Simulation summary

VTe2 (P-3m1), using the SnTe2 cell parameters by DFT-HSE06 => theoretical band gap 0.00 eV